Calculated properties

* Ca$_5$Pt$_2$Sn$_5$ in #12: r2SCAN interband ε2 (0.5 eV) 59, interband ε2 (0.75 eV) 36, interband ε2 (1 eV) 25, interband ε2 (1.25 eV) 15, interband ε2 (1.5 eV) 13, interband ε2 (2 eV) 10
* GaGeMn in #139: r2SCAN interband ε2 (3 eV) 19, interband ε2 (5 eV) 14
* FeIrRh in #156: r2SCAN interband ε2 (0.5 eV) 153, interband ε2 (0.75 eV) 94, interband ε2 (1 eV) 68, interband ε2 (1.25 eV) 50, interband ε2 (1.5 eV) 44, interband ε2 (2 eV) 30
* AuBa in #225: r2SCAN interband ε2 (0.5 eV) 0.07, interband ε2 (0.75 eV) 4.4, interband ε2 (1 eV) 14, interband ε2 (1.25 eV) 26, interband ε2 (1.5 eV) 21, interband ε2 (2 eV) 5.6
* CdPdPr in #189: r2SCAN interband ε2 (0.5 eV) 97, interband ε2 (0.75 eV) 55, interband ε2 (1 eV) 35, interband ε2 (1.25 eV) 19, interband ε2 (1.5 eV) 17, interband ε2 (2 eV) 16
* Cu$_5$Zn$_4$ in #139: r2SCAN interband ε2 (3 eV) 11, interband ε2 (5 eV) 5.4
* Al$_4$GaIr in #141: r2SCAN interband ε2 (0.5 eV) 94, interband ε2 (0.75 eV) 39, interband ε2 (1 eV) 24, interband ε2 (1.25 eV) 15, interband ε2 (1.5 eV) 10, interband ε2 (2 eV) 8.2
* FeNi$_4$ in #71: r2SCAN interband ε2 (0.5 eV) 53, interband ε2 (0.75 eV) 45, interband ε2 (1 eV) 32, interband ε2 (1.25 eV) 28, interband ε2 (1.5 eV) 29, interband ε2 (2 eV) 25
* CNbTe$_2$V in #156: r2SCAN+rVV10 interband ε2 (0.5 eV) 44, interband ε2 (0.75 eV) 34, interband ε2 (1 eV) 22, interband ε2 (1.25 eV) 18, interband ε2 (1.5 eV) 18, interband ε2 (2 eV) 16
* Al$_3$Cu$_2$Hf$_2$NiSc in #38: r2SCAN interband ε2 (0.5 eV) 69, interband ε2 (0.75 eV) 44, interband ε2 (1 eV) 33, interband ε2 (1.25 eV) 23, interband ε2 (1.5 eV) 23, interband ε2 (2 eV) 19
* Bi$_2$SeTeY$_4$ in #10: r2SCAN+rVV10 interband ε2 (3 eV) 10, interband ε2 (5 eV) 8.9
* Au4GaSb in P-1: r2SCAN interband ε2 (0.5 eV) 90, interband ε2 (0.75 eV) 68, interband ε2 (1 eV) 57, interband ε2 (1.25 eV) 44, interband ε2 (1.5 eV) 33, interband ε2 (2 eV) 21